Computed values

Task: estimate the r2SCAN+rVV10 result for PtNiSi (space group P4/nmm).
Answer: ΔH_f -0.66 eV atom⁻¹

Q: What does DFT-LDA give for LaO2Rb (space group R3m, rhombohedral)?
A: The ΔH_f is -2.88 eV atom⁻¹.